DFT results

Formula & Space group & Functional & Cell volume per atom [A^3/atom] \\
\hline
Hf3Co2Ge3 & Cmcm & SevenNet-0 (machine-learned potential) & 16.1 \\